Calculated properties

Calculations on Na₃AuO [Pm3̄m] with SCAN yield a shear modulus (Hill average) of 23.50 GPa, a Young's modulus (Hill average) of 58.21 GPa, an elastic constant C11 of 75.73 GPa, an elastic constant C12 of 17.86 GPa and an elastic constant C44 of 20.43 GPa.
Calculations on La₂PbSnO₆ [R3̄] with SevenNet-l3i5 (machine-learned potential) yield a shear modulus (Hill average) of 37.91 GPa, a Young's modulus (Hill average) of 99.58 GPa, an elastic constant C11 of 173.8 GPa, an elastic constant C12 of 91.50 GPa, an elastic constant C13 of 44.92 GPa and an elastic constant C33 of 120.7 GPa.
With MACE-MPA-0 (machine-learned potential), we obtain for Ni2CoInSb [P3m1] a shear modulus (Hill average) of 51.33 GPa, a Young's modulus (Hill average) of 134.5 GPa, an elastic constant C11 of 197.0 GPa, an elastic constant C12 of 117.7 GPa, an elastic constant C13 of 58.39 GPa and an elastic constant C33 of 204.2 GPa.
Calculations on TlGaSSe [P6̄m2] with PET-OMAD-S+D3(BJ) (machine-learned potential) yield a shear modulus (Hill average) of 19.46 GPa, a Young's modulus (Hill average) of 49.60 GPa, an elastic constant C11 of 77.77 GPa, an elastic constant C12 of 26.49 GPa, an elastic constant C13 of 16.41 GPa and an elastic constant C33 of 60.36 GPa.